| Formula | Space group | Case | Functional | Remark | Work function [eV] | experiment |
|---|---|---|---|---|---|---|
| V3W2Mo3(010) | Immm | 6.5 Å thin film | DFT-HSE06 | - | 4.85 | - |
| SrAg2GaS4 | - | slab cut parallel to the (100) plane, approximately 10 Å thick, indexed in the ordered unit cell, with Se on the outermost S sites | DFT-PBEsol | - | 5.87 | - |
| Ir2Rh | Immm | (001) surface, 8.1 Å film | DFT-HSE06 | - | 4.62 | - |
| Co2PtAl3 | - | (110) film, about 8 Å thick (on the ordered crystal's own axes), with Si for the outermost Al | DFT-HSE06 | doubtful | 4.93 | - |
| Ca3Sn(0001) | P63/mmc | 8.3 Å thin film | r²SCAN+D3(BJ) | doubtful | 3.00 | - |
| Y2Sc4Sn3O2(101) | I4/mmm | 4.3 Å thin film | optB88-vdW | - | 2.53 | - |
| Mg3IrCu2(10-10) | P-3m1 | 11.4 Å thin film | r²SCAN+SOC | - | 3.79 | - |
| Mg4Pd2GaAl(11-20) | P-6m2 | 6.6 Å thin film | BEEF-vdW | - | 4.15 | - |
| CrZrTaC3 | Imm2 | (010) surface, 4.5 Å film | DFT-r2SCAN | - | 3.45 | - |
| V3Mo(100) | Immm | 9.0 Å thin film | SOGGA | - | 3.93 | - |
| Au4CuGa(010) | Cmmm | 10.9 Å thin film | r²SCAN+D3(BJ)-ATM | - | 4.94 | - |
| ScPdIn2 | - | (001) film, about 11 Å thick (on the ordered crystal's own axes) | DFT-PBEsol | - | 4.03 | - |
| FeCo4Ni4(001) | I4/mmm | 3.5 Å thin film | DFT-PBEsol | - | 4.86 | - |
| CoPt4Ni4(100) | I4/mmm | 11.9 Å thin film | DFT-HSE06 | doubtful | 4.59 | - |
| Nb | Cccm | (001) surface, 4.8 Å film | HSE12s+SOC | - | 4.48 | Nb (bcc, Im-3m): work function = 4.02 eV (single crystal, (001) face) |
| Y2Cu2Ga | Immm | (100) surface, 6.2 Å film | DFT-PBEsol | - | 3.61 | - |